Computed values

Calculations on a Ga<sub>i</sub> center in Zr<sub>3</sub>Ta<sub>2</sub>C<sub>5</sub> (R-3m) with r²SCAN yield a total magnetic moment of the cell with one extra Ga atom relative to the pristine cell of 0.00 Bohr magnetons.

Calculations on the (001) surface of Bi2WO4(TeO3)2 (C2/c) with HSE06, as a correction to r2SCAN+rVV10 yield a HSE06 ionization potential of 7.25 eV and an electron affinity χ calculated with HSE06 of 3.28 eV.

Calculations on FeTeSe (P2<sub>1</sub>3) with r2SCAN+rVV10 yield a volume of 18.0 A^3/atom.

Calculations on Pa<sub>3</sub>Sb<sub>4</sub> (I-43d) with the Hubbard-I limit (on PBEsol, with multiplets scaled as the lanthanides' are) yield a valence state of the f-block ion (Hubbard-I limit) of 4 and an energy to transfer an electron from the valence band to the f shell (Hubbard-I) of 1.6 eV.

With r2SCAN+rVV10, we obtain for ordered Hg<sub>0.5</sub>Zn<sub>0.5</sub>Se (P-4m2) a magnetic moment of 0.00 Bohr magnetons per atom.

With r²SCAN, we obtain for the (3 0 1) surface of Tc<sub>3</sub>CoRu<sub>9</sub> (Pm) a surface energy γ of 2.55 J m⁻².

Calculations on the (0001) surface of Ba<sub>3</sub>Ir(CN)<sub>3</sub> (P6<sub>3</sub>/m) with r²SCAN yield a surface energy γ of 0.60 J m⁻².

With r²SCAN, we obtain for Sr<sub>4</sub>Sn<sub>11</sub>MoO<sub>16</sub> (P1) a max. atomic moment of 1.69 Bohr magnetons and a μ<sub>0M</sub> of 0.08 T.

Calculations on TiCrC2 (R-3m) with r²SCAN yield a volume of 9.4 A^3/atom.

With RPBE, we obtain for the (1 1 0) surface of Mg<sub>2</sub>MnGa<sub>3</sub> (Cmcm) (remark: on (110), next to Ga, Mg and Mn) a RPBE dissociative adsorption energy of N<sub>2</sub> (adjacent fragments) of 1.04 eV.

With r2SCAN+rVV10, we obtain for TiNb3O6 (R-3) a magnetic moment of 0.00 Bohr magnetons per atom.

Calculations on the (0 0 1) surface of ordered Ba<sub>0.9375</sub>Sr<sub>0.0625</sub>Cu<sub>2</sub>O<sub>2</sub> (I-4m2) with r²SCAN yield a surface energy γ of 0.77 J m⁻².